Calculated properties

DFT-PBEsol gives tetragonal (P42/nmc) ZrO2 doped with 9.38 at.% Si (cation basis) (σ = 0, single SQS configuration, Zr29Si3O64) (remark: the same calculation in r2SCAN+rVV10 missed its lab check) an energy relative to the antipolar Pbca phase of -101.2 meV per formula unit. HSE06 on r2SCAN+rVV10 geometries gives tetragonal (P42/nmc) ZrO2 with Ge on 12.5% of the cation sites, with the dopants filling adjacent cation planes in turn, normal to the polar phase's c axis (stress-free, Zr28Ge4O64 cell) (remark: the same calculation in r2SCAN+rVV10 missed its lab check) an energy relative to the antipolar Pbca phase of -130.0 meV per formula unit. HSE06 on r2SCAN+rVV10 geometries gives tetragonal (P42/nmc) HfO2 with Si on 12.5% of the cation sites, with the dopants filling adjacent cation planes in turn, normal to the polar phase's c axis (stress-free, Hf28Si4O64 cell) (remark: the same calculation in r2SCAN+rVV10 missed its lab check; the tetragonal cell is distorted, and is tetragonal only on average) an energy relative to the antipolar Pbca phase of -140.1 meV per formula unit. DFT (LDA) gives tetragonal (P42/nmc) Hf0.5Zr0.5O2 doped with 12.5 at.% Si (cation basis) (σ = 0, single SQS configuration, Hf14Zr14Si4O64) (remark: the same calculation in r2SCAN+rVV10 missed its lab check; the tetragonal cell is distorted, and is tetragonal only on average) an energy relative to the antipolar Pbca phase of -126.1 meV per formula unit.